{"formula": "monoclinic HfO2", "sg": "P21/c", "case": "C on O's site next to Sc on Hf's site, charge 0, spin 1/2, on the O site with 3 Hf at a mean 2.08 Å, about C1 symmetry, nucleus: Hf with 6 O at 2.01 to 2.29 Å and 1 C at 2.49 Å, 2.49 Å from the atom with the most spin", "xc": "r2SCAN on HSE06 geometries", "local spin population from Voronoi analysis [electrons]": 0.073}